[LAK ΔSCF on r²SCAN geometries] amorphous InGaZnO4 (cooled at 270 K/ps), O atom (neighbours Ga at 1.83 Å (which has 4 O), In at 2.10 Å (4 O), In at 2.19 Å (4 O); 2.53 Å from the defect) at interstitial H (charge -1; as H on metal; nearest metals Ga at 1.7 Å, In at 2.0 Å, In at 2.7 Å, Ga at 3.1 Å and Ga at 3.1 Å) (remark: not checked against measurements; a learned potential made the glass; usually not the lowest form at this charge; without the cell's charged background, about 0.2 eV higher per unit of positive charge): oxygen 1s core-level binding energy minus its mean value in the film without defects = 0.05 eV
[PBEsol ΔSCF on r²SCAN geometries] low quartz (silica), S–Al complex (S_O–Al_Si), charge -1, atom: O with 1 Si at 1.58 Å and 1 Al at 1.73 Å, 1.7 Å from the defect (remark: such values missed their lab check): O 1s XPS chemical shift relative to the defect-free host = -2.22 eV